Simulation summary

compound & space group & case & functional & remark & E$_{f}$ [eV] \\
\hline
orthorhombic HfPtGe & Pnma, #62 & neutral hydrogen interstitial, vs. pure elements, 24 atoms/cell & r²SCAN+D3(BJ)+SOC & - & 0.60 \\
tetragonal FeNi$_{14}$Si & P4/mmm, #123 & neutral nickel-site vacancy (site 1 of 5), vs. pure elements, 32 atoms/cell & optPBE-vdW & doubtful: it includes the strain energy of another functional's geometry & 1.12 \\
TiW2NbSe8 & P-6m2 & neutral Nb-on-W antisite, 36-atom cell, from the pure elements & LAK & doubtful: it includes the strain energy of another functional's geometry & -1.16 \\
HgZnTe2 & C222 & neutral Te vacancy (site 2 of 2), 24-atom cell, from the pure elements & DFT-r2SCAN & - & 1.99 \\
HfAuZn4 & P6/mmm & neutral Au vacancy, 36-atom cell, from the pure elements & SevenNet-l3i5 (machine-learned potential) & - & 1.63 \\
orthorhombic TaNb$_{2}$Mo$_{2}$Si$_{10}$ & Fmmm, #69 & neutral molybdenum-site vacancy, vs. pure elements, 45 atoms/cell & DFT-r2SCAN & - & 5.05 \\
Ge2Si3C2 & Cm & neutral C vacancy (site 2 of 4), 42-atom cell, from the pure elements & r²SCAN+SOC & doubtful: it includes the strain energy of another functional's geometry & -0.20 \\
AgCuAl3 & I4mm & neutral Ag vacancy, 45-atom cell, from the pure elements & SG4 & doubtful: it includes the strain energy of another functional's geometry & 0.67 \\
monoclinic Y$_{4}$Sc$_{2}$O$_{9}$ & C2/m, #12 & neutral scandium-site vacancy, vs. pure elements, 30 atoms/cell & DFT-r2SCAN & - & 11.26 \\
ZrBr2I2 & P-1 & neutral Zr vacancy, 30-atom cell, from the pure elements & vdW-DF2 & doubtful: it includes the strain energy of another functional's geometry & 7.38 \\
tetragonal Y$_{3}$PdZn$_{2}$ & P4/mmm, #123 & neutral zinc-site vacancy, vs. pure elements, 24 atoms/cell & SevenNet-0 (machine-learned potential) & - & 1.13 \\
hexagonal YCuSi & P6$_{3}$/mmc, #194 & neutral yttrium-site vacancy, vs. pure elements, 24 atoms/cell & DFT-r2SCAN & - & 4.67 \\
tetragonal Zr$_{2}$Nb$_{2}$Pd & I4/mmm, #139 & neutral zirconium-on-palladium antisite, vs. pure elements, 25 atoms/cell & DFT-r2SCAN & - & 2.55 \\
rhombohedral La$_{8}$GeTe$_{4}$S$_{3}$ & R-3m, #166 & neutral sulfur-site vacancy, vs. pure elements, 32 atoms/cell & DFT-r2SCAN & - & 5.54 \\
trigonal ScHf$_{3}$Al$_{8}$ & P3m1, #156 & neutral hafnium-site vacancy (next to 12 Al, 1 Hf and 3 Sc), vs. pure elements, 36 atoms/cell & DFT (LDA) & doubtful: it includes the strain energy of another functional's geometry & 2.40 \\
hexagonal SrPt$_{3}$Si$_{2}$ & P6$_{3}$/mmc, #194 & neutral oxygen interstitial, vs. pure elements, 36 atoms/cell & MACE-MPA-0 (machine-learned potential) & - & -3.72 \\
tetragonal YZnIn$_{6}$ & P4/mmm, #123 & neutral yttrium-site vacancy, vs. pure elements, 32 atoms/cell & MACE-MPA-0 (machine-learned potential) & - & 1.85 \\
monoclinic CdGa$_{4}$Bi$_{4}$S & Cm, #8 & neutral bismuth-site vacancy (site 3 of 4), vs. pure elements, 30 atoms/cell & DFT-PBEsol & - & 1.64 \\
tetragonal YRhPt$_{2}$ & P4/mmm, #123 & neutral platinum-on-yttrium antisite, vs. pure elements, 32 atoms/cell & MACE-MPA-0 (machine-learned potential) & - & 3.73 \\
antifluorite potassium hexabromoiridate(IV) & - & neutral bromine-site vacancy, vs. pure elements, 36 atoms/cell & DFT-PBEsol & - & 1.29 \\
Ga4Al3P7 & Imm2 & neutral P vacancy (site 1 of 4), 28-atom cell, from the pure elements & DFT-HSE06 & doubtful: it includes the strain energy of another functional's geometry & 4.27 \\
trigonal Zr$_{6}$PdSn$_{2}$ & P31m, #157 & neutral tin-site vacancy, vs. pure elements, 27 atoms/cell & DFT-HSE06 & doubtful: it includes the strain energy of another functional's geometry & 4.10 \\
monoclinic Cu$_{6}$Zn$_{6}$In & C2/m, #12 & neutral copper-on-zinc antisite (site 3 of 3), vs. pure elements, 26 atoms/cell & DFT-r2SCAN & - & 0.23 \\
trigonal ordered Cd$_{0.5}$Zn$_{0.5}$Te & P3m1, #156 & neutral tellurium-on-zinc antisite, vs. pure elements, 36 atoms/cell & DFT-HSE06 & - & 2.81 \\